Computed values

r2SCAN+SOC predicts that Al₃B₅N₈ in P3m1, no. 156 has a near-Fermi-level density of states (DOS, window half-width ≈ 0.4 eV) of 0.156 states/eV per atom.

rev-vdW-DF2 predicts that Sn₄AsF₄Cl in Cm, no. 8 has a calculated electronic band gap of 0.5 eV.

DFT-LDA gives beta-SrSi2 in I41/amd (remark: doubtful: it includes the strain energy of another functional's geometry) a relative total energy (P4332 phase taken as zero) of -24.21 meV/atom.

DFT (PBEsol) predicts that Ti2SiGe in Pmmm (+0.75% biaxial strain in the (001) plane) (remark: doubtful) has an energy difference ΔE with respect to the unstrained lattice of 1.066 meV/atom.

SevenNet-l3i5 (machine-learned potential) gives HfZrNb2O8 in P422 (remark: without LO-TO splitting) a highest optical phonon frequency at Γ of 639 1/cm.

revTPSS gives CaIn₂Si₂ in P4mm, no. 99 (remark: doubtful) a near-Fermi-level density of states (DOS, window half-width ≈ 0.2 eV) of 0.136 states/eV per atom.

DFT (PBE) predicts that FeCoPtNi in Pmmm, no. 47 (-1.6% strain applied along the [001] axis) has a near-Fermi-level density of states (DOS, window half-width ≈ 0.2 eV) of 0.693 states/eV per atom, a spin polarisation near the Fermi level of -41.79 % and a maximum spin magnetic moment on a single atom of 2.883 μ_B.

r2SCAN meta-GGA predicts that PtTe in P42/mmc has a near-Fermi-level density of states (DOS, window half-width ≈ 0.2 eV) of 0.090 states/eV per atom.

DFT (PBEsol) gives Gd₂O₂Se in I4/mmm, no. 139 (remark: without LO-TO splitting) a highest optical phonon frequency at Γ of 523 1/cm.

r2SCAN meta-GGA gives BaPbZr2O6 in Pmm2 a mean atomic volume of 15 Å³/atom.

MACE-MPA-0 (machine-learned potential) predicts that MoNbN₂ in P6̄m2, no. 187 has a formation energy of -0.6 eV/atom.

PBE+D3(BJ) predicts that cubic perovskite RbCdF₃ has a static εr of 14.

DFT (PBEsol) gives Mn₃Ge in Pm3̄n, no. 223 (+1% strain applied along the [001] axis) a mass density of 8.794 g/cm^3, an average nearest-neighbor distance of 2.299 Å, a shortest Mn nearest-neighbour distance of 2.222 Å, a distance from manganese to the furthest atom in its first coordination sphere of 2.755 Å and an average transverse strain of -0.309 %.

SevenNet-0 (machine-learned potential) predicts that ordered PdGe₀.₅Si₀.₅ in P2₁/m, no. 11 has a formation energy of -0.5 eV/atom.

r2SCAN meta-GGA gives cubic perovskite CaZrO₃ (pressure: 4.5 GPa) (remark: without LO-TO splitting) a highest optical phonon frequency at Γ of 648 1/cm.

DFT (PBEsol) predicts that Ta2O5 in Pmmn has a mh* (harmonic average over directions) of 2.181 m0.